Computed values

Task: estimate the harmonic transition-state theory on optB88-vdW//rev-vdW-DF2 result for the reaction SiCH3* + H* → CH4* + Si* on Co(0001) (remark: the same calculation in rev-vdW-DF2 missed its lab check on barriers).
Answer: log10 of the forward rate constant in s⁻¹ (200 °C, per site at unit coverages) -10.1, log10 of the forward rate constant in s⁻¹ (300 °C, per site at unit coverages) -6.0, log10 of the forward rate constant in s⁻¹ (400 °C, per site at unit coverages) -3.2 and log10 of the backward rate constant in s⁻¹ (300 °C, per site at unit coverages) -2.0